Calculated properties

| Formula | Method | ΔE(strain + steric) [eV per dimer] | E_ion [eV] |
|---|---|---|---|
| H2N–Si(μ-CH2)Si–H dimer unit | DFT-PBE | 0.24 | 3.96 |
| H3C–Si–CH2–Si–CH3 dimers at +2% strain | DFT-PBE | 1.11 | 3.70 |